Computed values

PET-MAD-S 1.6 (machine-learned potential) run on CdKSb (P4/nmm), -3% biaxial strain in the (001) plane (remark: without LO-TO splitting) finished: highest-frequency Γ mode without LO–TO splitting = 149 1/cm